crystal; space group; theory; result
orthorhombic CrHo3B7; Cmcm, No. 63; r²SCAN; "absorption cross section per particle volume (C_abs/V) for a small sphere immersed in water, 400 to 700 nm 13 μm²/μm³; absorption cross section per particle volume (C_abs/V) for a small sphere immersed in water, 700 to 1350 nm 5.9 μm²/μm³"
tetragonal PdNiLaGe2; P4/nmm, No. 129; r²SCAN; "nearest-neighbour bond length d(Ni–Ge) 2.39 angstrom; nearest-neighbour bond length d(Pd–Ge) 2.56 angstrom; nearest-neighbour bond length d(La–Ge) 3.19 angstrom"